Calculated properties

Within PBE, delafossite CuInO2 (+2.25% equibiaxial strain in (0001)) is found to have a calculated direct band gap of 0.531 eV.
Within r2SCAN+rVV10, MgSnO2 (P4mm, No. 99) (pressurized to 2 GPa) is found to have a lowest zone-center optical phonon frequency (negative if imaginary) of 213.1 cm⁻¹.
AgLiNb2O6 (R3, No. 146) was studied in optB88-vdW, where its volume equals 11.9 Å³/atom.
BaSrHf2O6 (Imm2, No. 44) (pressurized to 5 GPa) was studied in PBEsol (remark: without LO-TO splitting), where its top zone-centre optical mode equals 833 cm⁻¹.
Within PBEsol, SnSiO4 (Cmmm, No. 65) (+3% equibiaxial strain in (001)) is found to have a maximum distance from Si to its first-shell neighbors of 1.856 Å and a lattice strain perpendicular to the (001) planes of -1.799 %.
Within LDA, BiSe3 (P4/mmm, No. 123) is found to have an enthalpy of formation of 0.16 eV/atom.
Within LDA, MgZn2O3 (Cm, No. 8) (-0.8% equibiaxial strain in (001)) is found to have a strain energy Es of 1.115 meV per atom and an average in-plane stress (tensile positive) of -1.795 GPa.
Within PET-OMat-S (machine-learned potential), Pb4SSeTe2 (Pmmm, No. 47) is found to have an energy per atom referenced to the Pmm2 atomic arrangement of 28.64 meV per atom.
Within optB88-vdW, Sn2ZnSe3 (I4/mmm, No. 139) is found to have a volume of 26.0 Å³/atom.
Within PBEsol, Co8BN (P-42m, No. 111) is found to have a total magnetic moment per atom of 0.84 Bohr magnetons per atom.
TiCo2NiSi2 (Pmn21, No. 31) was studied in PBEsol, where its volume equals 11.8 Å³/atom.
Within PBEsol, Cd2SSe (P-4m2, No. 115) is found to have a calculated direct band gap of 0.687 eV.
Within PET-MAD-S 1.6 (machine-learned potential), trigonal Se (P3121, No. 152) (remark: doubtful: it includes the strain energy of another functional's geometry) is found to have an energy difference ΔE with respect to the C2/m phase of -235.8 meV per atom.
Within PBEsol, B2 NiAl (-2.4% axial strain in the [001] direction) (remark: doubtful) is found to have a strain energy Es of 2.047 meV per atom.
Zr5TiN6 (C2/m) (+4.5% uniaxial strain along [001], other dimensions held) was studied in r2SCAN+rVV10, where its D(E) averaged from about 0.4 eV below to about 0.4 eV above EF equals 0.365 states/eV per atom.
Within PBEsol, Pd2Ni6GeSi3 (Pm, No. 6) is found to have a volume of 11.8 Å³/atom.